Computed values

A Ga atom (bonded to 5 O; 3.96 Å from the defect) at interstitial H (charge +1; as a hydroxyl; nearest metals In at 2.5 Å, Ga at 2.6 Å, Ga at 2.7 Å, Zn at 2.7 Å and In at 3.0 Å) in InGaZnO4 in the amorphous phase was studied in LAK on r²SCAN geometries (remark: such values missed their lab check; a learned potential made the glass), where its C_Q (e²qQ/h) of ⁷¹Ga equals -10.8 MHz.

Within rev-vdW-DF2, the band of the skeletal bend at CH bonded to two C and Ru (mixed with the antisymmetric Ru-C stretch of CH bonded to two C and Ru; one mode per cell) at the reacting site after the step O-H* + Ru(EtCp)(dmpd) → O-Ru(EtCp)* + Hdmpd (dmpd = 2,4-dimethylpentadienyl) on hydroxylated (101) face of α-cristobalite SiO2 with 4.9 OH nm⁻² present as single silanols (lateral cell size 1.6 nm²) (remark: such values missed their lab check in r2SCAN+rVV10; the product may have lower forms) is found to have an ω_harm of 558 cm^-1.